- Ba2CrMoO6 [Fm-3m]: r2SCAN bulk modulus 174 GPa
- Y3GaN [Pm-3m]: r2SCAN magnetic moment 0.00 μB/atom
- Chevrel-phase Mo3Se4, (10-11) surface plane: r2SCAN surface energy 0.31 J/m2
- Mn2Ga2S5 [P-3m1]: r²SCAN+rVV10 volume 19.8 Å³/atom